Q: What does DD-PBE0 give for interstitial O in a non-crystalline In-Ga-Zn mixed oxide (In:Ga:Zn = 2:1:2 by moles of metal) (at a site where it rests at charge 0 as a peroxide ion, with O bonded to Zn at 1.99 Å, Zn at 2.05 Å, and O bonded to Ga at 2.10 Å, In at 2.24 Å, Zn at 2.25 Å, Fermi level at the conduction band minimum, against ½O2) (remark: a learned potential made the glass; not checked against measurements, and a related check on crystals missed; one site in one model)?
A: The formation energy (charge 0) is 0.84 eV and the formation energy (charge -2) is -1.26 eV.